DFT results

According to ωB97X-D3(BJ), gaseous S2⁺ (doublet, cation of: disulfur) has a S-S distance of 1.798 Å.